{"formula": "Sb₂SSeTe", "sg": "R3m", "case": "P_S, -1.5% (0001) epitaxial strain, dopant fraction 1/7", "xc": "PBE+D3(BJ)", "substitutional energy [eV]": 1.23}
{"formula": "HfSSe", "sg": "P3m1", "case": "sheet, 2-layer", "xc": "r2SCAN", "electron band mass [m0]": 0.40}
{"formula": "Zn₃CdS₄", "sg": "P-43m", "xc": "MACE-MPA-0 (machine-learned potential)", "V/N [Å³ per atom]": 21.6}
{"formula": "Ba₆SiGeO₁₀", "sg": "I-42m", "xc": "PBEsol", "mass per unit volume [g/cm³]": 5.928, "mean nearest-neighbour distance [Å]": 2.143, "a-axis length [Å]": 7.289, "c-axis lattice parameter [Å]": 11.44, "average distance between Si and its 4 nearest neighbours [Å]": 1.656, "average distance between Ge and its 4 nearest neighbours [Å]": 1.764}
{"formula": "Hf2ZrTiN4", "sg": "I4/mmm", "case": "C substituting for N (next to 2 Hf, 2 Ti and 2 Zr), 1 in 16", "xc": "SevenNet-0 (machine-learned potential)", "substitutional energy [eV]": 1.27}
{"formula": "Zn₃Cd₂S₄Te", "sg": "Imm2", "xc": "PBEsol", "harmonic average of the effective mass of holes over crystal directions [m0]": 0.489, "Zn₅S₄Te–Cd₅S₄Te mixing energy (I-4m2 endmembers as reference) [meV atom⁻¹]": 12.96}
{"formula": "In3GaScAlN6", "sg": "Cm", "xc": "PET-OMAD-S (machine-learned potential)", "E_form [eV/atom]": -0.59}
{"formula": "CdHgSeTe(11-20)", "sg": "R3m", "case": "film thickness 8.9 Å", "xc": "PBE+D3", "ionization potential (IP) [eV]": 5.23}